Calculated properties

At the DFT-r2SCAN level, polar orthorhombic Hf$_{0.75}$Zr$_{0.25}$O$_2$ (space group 29) with cation-site Gd at 12.5% and compensating O vacancies on 3.12% of the O sublattice (zero pressure, single Hf$_{21}$Zr$_7$Gd$_4$O$_{62}$ SQS realization, uniform (no nucleation or domain walls) switching through the tetragonal phase) (remark: not checked against measurements) shows a switching barrier of 41.7 meV per formula unit, an energy of the reversed state relative to the start, with the dopants left in place of 37.4 meV per formula unit and a spontaneous polarization (half the charge switched along c) of 35.7 μC/cm².